Simulation summary

When Li₅CuO₂Te (space group P4/mmm) is calculated with r²SCAN, the density is 3.291 g/cm³, the average nearest-neighbor distance ⟨dNN⟩ is 2.059 angstrom, the lattice parameter a is 4.034 angstrom, the c-axis length is 7.996 angstrom and the mean bond length between the Li site and its 2 nearest neighbours is 2.065 angstrom.
We ran r²SCAN on ordered GaAs₀.₂₅Sb₀.₇₅ (space group P-4m2) and found that its density is 5.475 g/cm³, its average nearest-neighbor distance ⟨dNN⟩ is 2.593 angstrom, its lattice parameter a is 4.262 angstrom and its mean bond length between the Ga site and its 4 nearest neighbours is 2.607 angstrom.
We ran HSE06 on Na₄Au₂PAs (space group Amm2) and found that its density is 5.504 g/cm³, its average nearest-neighbor distance ⟨dNN⟩ is 2.694 angstrom, its lattice parameter a is 5.838 angstrom, its b is 8.781 angstrom, its c-axis length is 6.966 angstrom and its mean bond length between the As site and its 2 nearest neighbours is 2.509 angstrom.
We ran r²SCAN on Sr₂SnO₂SeS (space group Cm) and found that its density is 4.991 g/cm³, its average nearest-neighbor distance ⟨dNN⟩ is 2.320 angstrom, its lattice parameter a is 12.16 angstrom, its b is 3.891 angstrom, its c-axis length is 7.172 angstrom and its cell angle beta (conventional cell) is 121.1 deg.
We ran r²SCAN on Na3SbS4 (space group P-43m) and found that its density is 2.313 g/cm³, its average nearest-neighbor distance ⟨dNN⟩ is 2.503 angstrom, its lattice parameter a is 6.118 angstrom and its mean bond length between the Na site and its 4 nearest neighbours is 2.765 angstrom.
When KZnSO₄F (space group C2/c) is calculated with HSE06, the density is 3.401 g/cm³, the average nearest-neighbor distance ⟨dNN⟩ is 1.714 angstrom, the lattice parameter a is 7.045 angstrom, the b is 9.162 angstrom, the c-axis length is 7.203 angstrom and the cell angle beta (conventional cell) is 112.7 deg.
When MgZnSSe (space group R3m) is calculated with r²SCAN, the density is 3.669 g/cm³, the average nearest-neighbor distance ⟨dNN⟩ is 2.394 angstrom, the lattice parameter a is 4.007 angstrom, the c-axis length is 19.60 angstrom and the mean bond length between the Mg site and its 4 nearest neighbours is 2.475 angstrom.
We ran r²SCAN on NiPdP (space group P-62m) and found that its density is 8.395 g/cm³, its average nearest-neighbor distance ⟨dNN⟩ is 2.365 angstrom, its lattice parameter a is 6.305 angstrom, its c-axis length is 3.380 angstrom and its mean bond length between the Ni site and its 11 nearest neighbours is 2.658 angstrom.